Simulation summary

Within r²SCAN, Cd_Ga–B_Ga in wurtzite gallium nitride (lowest-energy configuration for each charge state) (remark: not checked against measurements) is found to have a lowest principal value of the force dipole tensor at defect charge q = -1, Fermi level at the top of the valence band (positive when it dilates the crystal) of -8.5 eV, an elastic dipole tensor, middle principal component, q = -1, EF at VBM, positive if the defect expands the lattice of -4.8 eV and a largest principal elastic dipole component, q = -1, Fermi level referenced to and set at the VBM (positive sign for lattice dilation) of -4.6 eV.
Ga on Si's site next to interstitial Na in α-quartz SiO2 (space group P3221) (in its lowest form at each charge) was studied in r²SCAN (remark: not checked against measurements), where its lowest eigenvalue of the elastic dipole tensor in charge state 0 (positive for lattice expansion) equals 2.9 eV, its intermediate eigenvalue of the elastic dipole tensor in charge state 0 (positive for lattice expansion) equals 4.4 eV and its largest eigenvalue of the defect force-dipole tensor at charge 0 (positive when the defect expands the lattice) equals 10.4 eV.
F_O–Ca_La in rhombohedral perovskite lanthanum aluminate (lowest-energy configuration for each charge state) was studied in HSEsol (remark: rough, as the host's stress is far from linear; depends on the cell's size; not checked against measurements), where its lowest eigenvalue of the elastic dipole tensor in charge state 0 (positive for lattice expansion) equals -10.3 eV, its intermediate eigenvalue of the elastic dipole tensor in charge state 0 (positive for lattice expansion) equals -8.5 eV and its largest eigenvalue of the defect force-dipole tensor at charge 0 (positive when the defect expands the lattice) equals 13.6 eV.
Within HSEsol, H_i–N_O in sinoite (disilicon dinitride oxide) (lowest-energy configuration for each charge state) (remark: not checked against measurements) is found to have a lowest eigenvalue of the elastic dipole tensor in charge state 0 (positive for lattice expansion) of -1.7 eV, an intermediate eigenvalue of the elastic dipole tensor in charge state 0 (positive for lattice expansion) of 0.4 eV and a largest eigenvalue of the defect force-dipole tensor at charge 0 (positive when the defect expands the lattice) of 3.5 eV.